Within HSE06+D3, rhombohedral AlSCl (R3m) (uniaxial strain ∥ [11-20]: +1.6%) is found to have a calculated smallest direct gap of 5.098 eV, a median energy of the optical transitions of 9.363 eV, an energy relative to the unstrained cell of 1.478 meV/atom and a uniaxial stress, positive in tension of 1.245 GPa.
Within PET-MAD-S 1.6 (machine-learned potential), monoclinic In<sub>3</sub>GaPSb<sub>3</sub> (Pm) is found to have a lowest optical phonon at the zone centre (negative if imaginary) of 42.61 cm⁻¹.
Within HSE06+D3(BJ), 2H-NbS<sub>2</sub> is found to have a density of states within about 0.2 eV of the Fermi level of 0.711 states/eV per atom, a shear modulus (Hill average) of 30.74 GPa, a Young's modulus (Hill average) of 79.76 GPa, an energy relative to the R3m structure of 5.80 meV/atom and a Poisson's ratio (Hill average) of 0.297.
monoclinic magnesium vanadium iodide MgVI<sub>4</sub> (P2/m) was studied in r²SCAN+D3(BJ), where its shear modulus (Hill average) equals 11.43 GPa, its Young's modulus (Hill average) equals 28.57 GPa, its largest spin moment on one atom equals 2.663 μB and its Poisson's ratio (Hill average) equals 0.250.
NbW2Al6 (C222) was studied in PET-MAD-S 1.6 (machine-learned potential), where its lowest optical phonon at the zone centre (negative if imaginary) equals -98.22 cm⁻¹.
triclinic CsPbInBr<sub>5</sub>Cl (P1) was studied in HSE06 hybrid DFT, where its mean electron mass equals 0.88 electron masses.
Heusler TiNi<sub>2</sub>Ga was studied in r²SCAN-L, where its density of states within about 0.2 eV of the Fermi level equals 0.837 states/eV per atom and its mean Fermi velocity equals 2.869 10⁵ m/s.
Within DFT-LDA, a sheet of Al<sub>2</sub>Si<sub>2</sub>P<sub>3</sub>Br<sub>3</sub> (remark: doubtful) is found to have an electron affinity of 3.93 eV.
orthorhombic C<sub>4</sub>H<sub>6</sub>N<sub>2</sub>Te<sub>2</sub>Ge (Pmmn) (pressure: 3 GPa) was studied in r²SCAN+D3(BJ), where its volume equals 13.2 Å³ per atom.
Within MN12-SX, CrSi (P213) is found to have a density of states within about 0.2 eV of the Fermi level of 0.427 states/eV per atom.
Within PET-OMat-S (machine-learned potential), tetragonal CoIrNi<sub>4</sub>Zn<sub>2</sub>C<sub>2</sub> (I4/mmm) is found to have a volume of 11.1 Å³ per atom.
monoclinic copper silicide Cu<sub>5</sub>Si (C2/m) (cell parameters taken from Cu<sub>5</sub>Ge) was studied in DFT (PBEsol), where its calculated band gap equals 0.00 eV.
Within EAM (force field), trigonal CoNi<sub>3</sub>Ag<sub>2</sub> intermetallic (P3m1) is found to have a shear modulus (Hill average) of 40.37 GPa, a Young's modulus (Hill average) of 109.1 GPa, an elastic constant C11 of 183.2 GPa, an elastic constant C12 of 92.28 GPa, an elastic constant C13 of 83.40 GPa and an elastic constant C33 of 221.3 GPa.
trigonal Se (P3121) was studied in MACE-MPA-0+D3(BJ) (machine-learned potential), where its lowest optical phonon at the zone centre (negative if imaginary) equals 84.08 cm⁻¹.
Within EAM (force field), orthorhombic CoPtAgCu intermetallic (Pmm2) is found to have a volume of 13.5 Å³ per atom.
C6H5BrN2 (P-1) (at 4 GPa) was studied in HSE06+D3 (remark: doubtful), where its mean electron mass equals 1.67 electron masses.
Within r2SCAN meta-GGA, orthorhombic V<sub>5</sub>Rh<sub>6</sub>Ni intermetallic (Immm) (uniaxial strain ∥ [100]: -2%) is found to have a density of states within about 0.4 eV of the Fermi level of 0.930 states/eV per atom, an energy relative to the unstrained cell of 2.868 meV/atom and a uniaxial stress, positive in tension of -3.302 GPa.
cubic K<sub>3</sub>AsS<sub>4</sub> (I-43m) was studied in DFT (PBEsol), where its hole mass (harmonic mean over directions) equals 1.437 m_e, its elastic constant C11 equals 40.15 GPa, its elastic constant C12 equals 6.10 GPa and its elastic constant C44 equals -3.42 GPa.
Within SevenNet-l3i5 (machine-learned potential), hexagonal SrMg<sub>5</sub> intermetallic (P6/mmm) (remark: without LO-TO splitting) is found to have a top optical phonon of 235 cm⁻¹.
monoclinic barium gallium telluride Ba<sub>2</sub>GaTe<sub>4</sub> (P2<sub>1</sub>/m) was studied in r2SCAN meta-GGA, where its volume equals 37.4 Å³ per atom.
Within r2SCAN meta-GGA, Ti3Zr3VBi2 (P-62m) is found to have a density of states within about 0.2 eV of the Fermi level of 0.922 states/eV per atom.
Within rev-vdW-DF2, ICl3 (P-1) (at 1 GPa) is found to have a hole mass (harmonic mean over directions) of 2.062 m_e.
orthorhombic Zn<sub>2</sub>Cd<sub>2</sub>S<sub>3</sub>Se (Pmm2) was studied in DFT (PBEsol), where its energy of formation equals -0.67 eV per atom.
Within EV93, CClN (Imm2) is found to have a hole mass (harmonic mean over directions) of 1.875 m_e.